Calculated properties

| formula | system | method | remark | isotropic ²⁷Al hyperfine coupling a [MHz] | axial ²⁷Al hyperfine coupling b (A∥ = a + 2b) [MHz] |
|---|---|---|---|---|---|
| wurtzite AlN | C-C pair (C_N–C_N), charge +3, spin 1/2, about Cs symmetry, nucleus: Al with 3 N at 1.85 to 1.86 Å and 2 C at 2.05 to 2.30 Å, 2.05 Å from the atom with the most spin | DFT-HSE06 | the isotropic part lacks core polarization | 94.8 | 9.09 |
| α-Al2O3 | La-Ge pair (La_Al–Ge_Al), charge +2, spin 1/2, about C1 symmetry, nucleus: Al with 6 O at 1.78 to 2.03 Å, 1.99 Å from the atom with the most spin | PBEsol on HSE06 geometries | the isotropic part lacks core polarization | -10.9 | 0.63 |